Computed values

formula, symmetry, system, theory, remark, result
Al4NiPt2Ru, I4/mmm, "Ag at the Ni position (AgNi), 1 of 4 replaced", MACE-MPA-0 (machine-learned potential), -, energy of substitution 1.2 eV
D03 AlFe3, -, "Co at the Fe position (CoFe) (next to 8 Fe), 1 of 24 replaced", GGA-PBEsol, -, energy of substitution 0.1 eV
MnCo2Ge, Fm-3m, "In substituting for Co, 1 in 16", MACE-MPA-0 (machine-learned potential), -, energy of substitution 2.7 eV
TlK, Cmce, -, r²SCAN, -, unit cell dimension a 15.59 angstrom; b 15.29 angstrom; lattice parameter c 8.039 angstrom
Zr3HfSb2As2, P3m1, "Ge at the As position (GeAs) (next to 6 Zr), 1 of 8 replaced", HSE06, -, energy of substitution 1.0 eV
SbSeCl, R-3m, "Pb at the Sb position (PbSb), 1 of 8 replaced", r2SCAN+rVV10, "doubtful: a missing or small moment may come from starting with too little spin, or none", computed largest E_g near the Fermi energy 0.779 eV; computed energy of the lowest unoccupied state relative to the highest occupied state 0.000 eV
full-Heusler InCu2Mn, -, "Mg at the Mn position (MgMn), 1 of 8 replaced", r2SCAN+rVV10, doubtful, net magnetic moment of the simulation cell (spin only) 28.26 μ_B
BiPtLa, P63mc, "(11-20) surface plane, 4.7 Å slab", r²SCAN, -, electron affinity (EA) 3.6 eV
CsKNa2Te2, P21/m, -, evGW0@r2SCAN, -, computed bandgap energy 3.6 eV
CuCo2Sc4, R-3m, "(0001) surface plane, 7.0 Å slab", HSE06, -, DOS within ~0.2 eV of E_F 0.756 states/eV per atom
CrW, -, "slab model of the (001) surface, approx. thickness 12 Å, Mo instead of the outermost W", MS-PBEl, -, work function Φ 3.9 eV
Co4Ga3Ge, P4/mmm, "(110) surface, 6.0 Å film", GGA-PBEsol, -, work function Φ 4.9 eV